Calculated properties

DFT (PBEsol) predicts that LaCu2BiO2Se2 [P4mm] (+1.5% biaxial strain in the (100) plane) has a lowest optical phonon at the zone centre (negative if imaginary) of 43.30 cm⁻¹. DFT (PBEsol) gives orthorhombic NbWRhCu [Pmm2] a density of states within about 0.2 eV of the Fermi level of 0.633 states/eV per atom, a mean Fermi velocity of 4.277 10⁵ m/s, a Drude plasma energy (mean over directions) of 5.135 eV and a resistivity times mean free path, ρλ (mean over directions) of 9.607 10⁻¹⁶ Ω m². DFT (PBEsol) gives rhombohedral CrSbF₆ [R3̄] a computed band gap of 1.58 eV. DFT (PBEsol) predicts that tetragonal Cd₂SnSiBi₄ [I4̄2m] has a formation energy of 0.21 eV per atom. DFT (PBEsol) gives monoclinic BaMnSO [P2₁/m] (+1% isotropic strain within the (010) plane) (remark: doubtful: it relaxed to a cell whose proportions differ from the given one's by over 8%) a computed band gap of 0.96 eV. SevenNet-l3i5+D3(BJ) (machine-learned potential) predicts that Al7P5As2 [R3m] has an elastic constant C44 of 32.69 GPa, a Poisson's ratio (Hill average) of 0.313, a Vickers hardness (empirical estimate) of 5.775 GPa, a longitudinal speed of sound in a polycrystal of 7.083 km/s, a transverse speed of sound in a polycrystal of 3.692 km/s and an elastic Debye temperature of 446.8 K. hybrid DFT (HSE06) predicts that tetragonal MgCd₂WN₄ [I4̄2m] (with the lattice vectors of MgZn₂WN₄) has a computed smallest direct gap of 3.921 eV. DFT (PBEsol) predicts that C15 TiCr₂ (remark: without LO-TO splitting) has a highest zone-center phonon frequency of 424 cm⁻¹.